Si dangling bond (backed by two O and one Si) with added Cl near the interface of SiO2 on Si(110), 1.4 Å into the a-SiO₂ from interface 1 by HSE06 (remark: one site in one model; shallow levels aren't counted; a lower structure may be missing) -> stable charge q for EV ≤ EF ≤ EC of Si 0.00 e
Si dangling bond (backed by two Si and one O) with added H near the interface of La-doped HfO2/SiO2 on Si(001), interface 1 (SiO₂ on the upper Si(001) face), 0.5 Å into the Si by r²SCAN (remark: one site in one model; shallow levels aren't counted; a lower structure may be missing) -> stable charge q for EV ≤ EF ≤ EC of Si 0.00 e
Si dangling bond (backed by two N and one O) with Sb in place of the Si near the interface of Si4O5N2 on Si(001), 1.9 Å into the a-Si₄O₅N₂ from interface 1 by HISS (remark: one site in one model; shallow levels aren't counted) -> stable charge q for EV ≤ EF ≤ EC of Si 0.00 e
near-interface N-Si2 dangling bond in the Si₃N₄/Si(001) system, 3.1 Å into the a-Si₃N₄ from interface 1 by r²SCAN (remark: one site in one model; shallow levels aren't counted) -> stable charge q for EV ≤ EF ≤ EC of Si -1 e
interstitial hydrogen near the interface between HfO₂ and Si(001), 0.6 Å into the Si from interface 1, the upper (001) face of Si against HfO2, bonded to 1 O at charge +1, bonded to 1 Hf + 1 Si at charge -1 by HSE06 (remark: one site in one model; shallow levels aren't counted; its depth differs with its charge) -> stable charge q for EV ≤ EF ≤ EC of Si 1 e